First-principles data

step HCOOH* + O* → HCOO* + OH* on Mo(110) with a preadsorbed O coverage of 6.2 nm⁻², 1.12 nm² cell by harmonic transition-state theory on RPBE//rev-vdW-DF2 (remark: the layer rearranges into a higher form than its reference, and a lower one may exist) → log10 of the site-normalized forward rate constant in s⁻¹ at unit coverages, 200 °C 12.5, log10 of the site-normalized forward rate constant in s⁻¹ at unit coverages, 300 °C 12.5, log10 of the site-normalized forward rate constant in s⁻¹ at unit coverages, 400 °C 12.6, log10 of the reverse rate coefficient in s⁻¹ per surface site at 300 °C, for unit coverages of the reacting species 7.5
the reaction COOH* → CO* + OH* on Rh(211) by harmonic transition-state theory on optB88-vdW//rev-vdW-DF2 (remark: the same calculation in rev-vdW-DF2 missed its lab check on barriers) → log10 kf(200 °C) in s⁻¹ 9.1, log10 kf(300 °C) in s⁻¹ 9.9, log10 kf(400 °C) in s⁻¹ 10.5, log10 of the reverse rate coefficient in s⁻¹ per surface site at 300 °C, for unit coverages of the reacting species 0.1
SiCl2I* → SiCl2* + I* step on the Si-terminated IrSi(011) slab (axes b < a < c) by harmonic transition-state theory on rev-vdW-DF2 (remark: this method missed its lab check on barriers) → log10 kf(200 °C) in s⁻¹ 10.8, log10 kf(300 °C) in s⁻¹ 11.2, log10 kf(400 °C) in s⁻¹ 11.4, log10 of the reverse rate coefficient in s⁻¹ per surface site at 300 °C, for unit coverages of the reacting species 5.5
the reaction CH3NH2* → CH3NH* + H* on Ru(0001) by harmonic transition-state theory on rev-vdW-DF2 (remark: this method missed its lab check on barriers) → log10 kf(200 °C) in s⁻¹ 2.0, log10 kf(300 °C) in s⁻¹ 3.9, log10 kf(400 °C) in s⁻¹ 5.2, log10 of the reverse rate coefficient in s⁻¹ per surface site at 300 °C, for unit coverages of the reacting species 1.3, base-10 logarithm of the reactive sticking coefficient at 300 °C -1.3
loss of one O atom from adsorbed CH2CO to the Co(0001) surface, leaving CH2C* and O* by harmonic transition-state theory on optB88-vdW//rev-vdW-DF2 (remark: the same calculation in rev-vdW-DF2 missed its lab check on barriers) → log10 kf(200 °C) in s⁻¹ 4.6, log10 kf(300 °C) in s⁻¹ 6.1, log10 kf(400 °C) in s⁻¹ 7.1, log10 of the reverse rate coefficient in s⁻¹ per surface site at 300 °C, for unit coverages of the reacting species -0.5, base-10 logarithm of the reactive sticking coefficient at 300 °C -0.3
Ni(CH2CHCH2)2* -> Ni(CH2CHCH2)(CH2CCH2)* + H* on δ-Ni2Si(100) with Ni termination, in the b < a < c setting by harmonic transition-state theory on rev-vdW-DF2 (remark: this method missed its lab check on barriers) → log10 kf(200 °C) in s⁻¹ 5.7, log10 kf(300 °C) in s⁻¹ 7.0, log10 kf(400 °C) in s⁻¹ 7.9, log10 of the reverse rate coefficient in s⁻¹ per surface site at 300 °C, for unit coverages of the reacting species 7.2, base-10 logarithm of the reactive sticking coefficient at 300 °C 0.0
ring-opening reaction of cyclo[CCCH2CHCHCHCHCH]* to adsorbed CH2CHCHCHCHCHCC over Cu(111) by harmonic transition-state theory on RPBE//rev-vdW-DF2 → log10 kf(200 °C) in s⁻¹ 9.3, log10 kf(300 °C) in s⁻¹ 10.2, log10 kf(400 °C) in s⁻¹ 10.8, log10(k_−1/s⁻¹), reverse step, T = 300 °C 8.2
elementary step CHOH* + * → HCO* + H* on RuAl(100) with Al termination by harmonic transition-state theory on RPBE//rev-vdW-DF2 → log10 kf(200 °C) in s⁻¹ 7.5, log10 kf(300 °C) in s⁻¹ 8.4, log10 kf(400 °C) in s⁻¹ 9.1, log10 of the reverse rate coefficient in s⁻¹ per surface site at 300 °C, for unit coverages of the reacting species -0.1
loss of one H atom from adsorbed CH3CHC to the Ir(211) surface, leaving CH2CHC* and H* by harmonic transition-state theory on rev-vdW-DF2 (remark: this method missed its lab check on barriers) → log10 kf(200 °C) in s⁻¹ 8.9, log10 kf(300 °C) in s⁻¹ 9.5, log10 kf(400 °C) in s⁻¹ 10.0, log10 of the reverse rate coefficient in s⁻¹ per surface site at 300 °C, for unit coverages of the reacting species 4.0
the reaction Ti(NH3)Cl4* → TiCl4* + NH3* on N/Ti-terminated TiN(100) by harmonic transition-state theory on rev-vdW-DF2 (remark: this method missed its lab check on barriers; only an estimate, as no saddle converged) → log10 kf(200 °C) in s⁻¹ 5.4, log10 kf(300 °C) in s⁻¹ 7.0, log10 kf(400 °C) in s⁻¹ 8.1
H transfer from adsorbed CHNH to the Mo/Si-terminated tetragonal MoSi2(110) surface to give CNH* and H* by harmonic transition-state theory on rev-vdW-DF2 (remark: this method missed its lab check on barriers; a much lower path may exist) → log10 kf(200 °C) in s⁻¹ 0.0, log10 kf(300 °C) in s⁻¹ 2.8, log10 kf(400 °C) in s⁻¹ 4.7, log10 of the reverse rate coefficient in s⁻¹ per surface site at 300 °C, for unit coverages of the reacting species 8.7
reaction RhF* + H* → Rh* + HF* on Si-terminated MnP-type RhSi(011) (axes b < a < c) by harmonic transition-state theory on r2SCAN+rVV10//rev-vdW-DF2 (remark: the same calculation in rev-vdW-DF2 missed its lab check on barriers; a bond is so stretched that an adsorbate may be little more than its pieces; the saddle is only one stage's, and another may be higher; the barrier may be far too high, as the path may not begin at the reactant's lowest pose; the path may not begin at the reactant's pose; DFT didn't follow the whole path) → log10 of the site-normalized forward rate constant in s⁻¹ at unit coverages, 200 °C 1.4, log10 of the site-normalized forward rate constant in s⁻¹ at unit coverages, 300 °C 3.4, log10 of the site-normalized forward rate constant in s⁻¹ at unit coverages, 400 °C 4.8